dissociation of Ru(acac)(CO)2* into Ru(CO)2* and acac* on the Ru(0001) surface, acac: acetylacetonate by RPBE//rev-vdW-DF2 (remark: this method puts whole depositions too far uphill) → reaction energy (each species adsorbed separately) 0.26 eV
free-standing ZrO2 slab (parent phase: tetragonal P42/nmc, orientation: (100), cation layers: 4), pristine surface, indexed using lattice parameters 3.6, 3.6 and 5.2 Å by HSE06 on r2SCAN+rVV10 geometries (remark: not checked against measurements) → energy of the crystal that it was cut from relative to the bulk monoclinic (P21/c) phase 95.3 meV per cation